Simulation summary

Ti₂PdSi₂ (space group P4/mbm, #127), neutral Pd_Ti defect, 30-atom simulation cell by HSE06 hybrid DFT (remark: doubtful: the average over energy may be far from the value at the Fermi level itself, and can even change the other way) → density of states within about 0.4 eV of the Fermi energy 0.370 states/eV per atom
PdNiAu₂Sn₄ (space group P2/m, #10), Al_Sn defect (6-fold site), 1 out of 16 by r2SCAN meta-GGA → energy of substitution -0.24 eV
Sn₄Ge₃ (space group P1, #1) by HSE06 hybrid DFT → density of states within about 0.4 eV of the Fermi energy 0.054 states/eV per atom
BaSr₃Sb₂O (space group I4mm, #107) by r2SCAN meta-GGA → effective mass of electrons 0.23 m_e
GaAl₃N₃P (space group Pm, #6) by mBJ → calculated widest gap in the density of states around E_F 1.368 eV, calculated highest occupied to lowest unoccupied eigenvalue gap 1.368 eV
PtCu6 (space group R-3) by PET-OMat-S (machine-learned potential) → compression modulus 157 GPa
WMoGeSi₃ (space group P4mm, #99), neutral Ge_Mo defect, 24-atom simulation cell, with respect to the elemental phases by PET-OMat-S (machine-learned potential) → energy of formation 4.82 eV
Ru₄Rh₅ (space group I4/mmm, #139), Pd_Rh defect (next to 8 Rh and 4 Ru), 1 out of 15 by r2SCAN meta-GGA → unit-cell parameter a 8.057 angstrom, length of lattice vector c 3.793 angstrom, avg. dopant–NN distance (12 neighbors) 2.729 angstrom, per-atom volume change ΔV/V_0 0.329 %
CaBiS₂Br (space group C2/m, #12), (010) facet, 8.0 Å thick film by DFT (PBEsol) → surface energy σ 0.45 J/m²
HfAuAl (space group P-6m2, #187) by DFT-LDA (remark: doubtful) → density of states within about 0.4 eV of the Fermi energy 0.511 states/eV per atom
ScIn₂CrO₆ (space group R3, #146), Ga_In defect (site 2 of 2), 1 out of 8 by PBE0 → calculated widest gap in the density of states around E_F 4.391 eV, calculated highest occupied to lowest unoccupied eigenvalue gap 4.391 eV, total spin magnetic moment of the cell 12 Bohr magnetons, maximum site-projected spin moment 2.624 Bohr magnetons
NiCu₂Al (space group I-4m2, #119), neutral Va_Cu defect (site 1 of 2), 32-atom simulation cell by rMS-RPBEl → density of states within about 0.4 eV of the Fermi energy 0.405 states/eV per atom
WPd4Au (space group Pmmm), Ni substituting for Pd (next to 4 Au, 7 Pd and 1 W), 1 in 24 by r2SCAN meta-GGA → density of states within about 0.4 eV of the Fermi energy 0.568 states/eV per atom
Ta3Nb5P8 (space group Amm2), W substituting for Nb (site 3 of 4), 1 in 10 by r2SCAN+SOC → energy of substitution 1.32 eV
Mg₃Gd (space group Fm-3m, #225) by TASK (remark: not the ground state) → density of states within about 0.2 eV of the Fermi energy 0.336 states/eV per atom, ⟨v_F⟩ 6.643 10⁵ m/s, spin polarization near E_F 26.87 %, maximum site-projected spin moment 6.981 Bohr magnetons
Ba₂YS₃ (space group P-3m1, #164), (10-10) facet, 14.4 Å thick film by r2SCAN+rVV10 → density of states within about 0.2 eV of the Fermi energy 0.295 states/eV per atom
BaScAu (space group P4/nmm, #129), (100) facet, 12.0 Å thick film by HSE12s+SOC → density of states within about 0.2 eV of the Fermi energy 0.922 states/eV per atom
SbVO₄ (space group I4₁md, #109), neutral Va_V defect, 24-atom simulation cell by PBEsol+U → total spin magnetic moment of the cell 3 Bohr magnetons, maximum site-projected spin moment 1.091 Bohr magnetons
Ca₂AgN (space group Cmcm, #63), (001) facet, 7.3 Å thick film by DFT (PBEsol) → surface energy σ 0.68 J/m²
Au₅Ag (space group Cmmm, #65), Pd_Ag defect, 1 out of 6 by r2SCAN meta-GGA → density of states within about 0.4 eV of the Fermi energy 0.270 states/eV per atom
Mg₂Pd (space group I4₁/amd, #141), neutral Va_Mg defect (6-fold site), 48-atom simulation cell by optB88-vdW → density of states within about 0.4 eV of the Fermi energy 0.377 states/eV per atom
TaNbSn (space group I4mm, #107), (100) facet, 3.5 Å thick film by r2SCAN meta-GGA (remark: doubtful) → density of states within about 0.2 eV of the Fermi energy 0.601 states/eV per atom
ZnB₂CrO₆ (space group R-3, #148), neutral Va_Cr defect, 40-atom simulation cell by DFT (PBEsol) → density of states within about 0.4 eV of the Fermi energy 0.318 states/eV per atom, spin polarization near E_F 77.35 %, total spin magnetic moment of the cell 2 Bohr magnetons, maximum site-projected spin moment 1.090 Bohr magnetons
Pb₈Cd₂SeS₅Te₄ (space group Cm, #8) by r2SCAN+rVV10 (remark: doubtful: it includes the strain energy of another functional's geometry) → ΔH_f -0.59 eV atom⁻¹
ZrTi3Sb2P2 (space group P3m1), neutral Sb-on-P antisite (next to 6 Ti), 32-atom cell, from the pure elements by MACE-MPA-0 (machine-learned potential) → energy of formation 2.26 eV
calcium titanate-type MgAl₂O₄, Cd_Al defect, 1 out of 20 by HSE06 hybrid DFT → unit-cell parameter a 2.795 angstrom, unit-cell parameter b 9.233 angstrom, length of lattice vector c 9.396 angstrom, avg. dopant–NN distance (6 neighbors) 2.143 angstrom, per-atom volume change ΔV/V_0 2.055 %
Ba2CuO3 (space group Immm) by HISS (remark: doubtful: a missing or small moment may come from starting with too little spin, or none) → density of states within about 0.4 eV of the Fermi energy 0.092 states/eV per atom
Ga5AlN6 (space group C222), neutral N interstitial, 24-atom cell by HSE06 hybrid DFT → calculated highest occupied to lowest unoccupied eigenvalue gap 2.027 eV, total spin magnetic moment of the cell 1 Bohr magnetons, maximum site-projected spin moment 0.393 Bohr magnetons
In₂GaAl₃As₆ (space group P1, #1) by HSE06 hybrid DFT → calculated widest gap in the density of states around E_F 1.493 eV, calculated highest occupied to lowest unoccupied eigenvalue gap 1.493 eV
YAu₂Si₂ (space group I4/mmm, #139), neutral Auᵢ defect, 25-atom simulation cell, with respect to the elemental phases by DFT (PBEsol) → energy of formation 2.38 eV
Ca₃Pd₂Ga₃Ge (space group P-62m, #189) by HSE06 hybrid DFT (remark: doubtful) → density of states within about 0.2 eV of the Fermi energy 0.288 states/eV per atom
gamma′-GaSe, sheet, 1-layer by r2SCAN+D3(BJ) → E_vac − E_CBM 3.62 eV [measured: GaSe (phase not stated): electron affinity 3.35 eV]